ordered Cd₀.₃Hg₀.₁Zn₀.₆S (space group Pm) was studied in hybrid DFT (HSE06), where its cell volume per atom equals 22.2 A^3/atom.
Within DFT-LDA, C₆H₂Br₂N₂O (space group P2₁2₁2₁) (pressure: 1 GPa) is found to have an electron effective mass m* of 3.59 m_e.
Ga₂Al₂N₃P (space group Cm) (-1% uniaxial strain parallel to [001]) was studied in DFT (r2SCAN), where its calculated electronic band gap equals 0.19 eV.
Pt₅ZnSi (space group P4/mmm) was studied in DFT (PBEsol) (remark: doubtful), where its mean density of states in a window of roughly ±0.2 eV centred on EF equals 0.636 states/eV per atom.